{"compound": "zinc-blende AlP", "space_group": "F-43m", "lab value": "formation enthalpy -164.5 kJ/mol (298 K, relative to white phosphorus)", "method": "BEEF-vdW, with its ensemble's spread", "formation energy [eV/atom]": -0.67}